DFT results

formula; space group; system; functional; vacuum work function [eV]
Ta3Te4; P6_3/m, no. 176; (0001)-oriented surface, 3.6 Å thick film; HISS; 4.21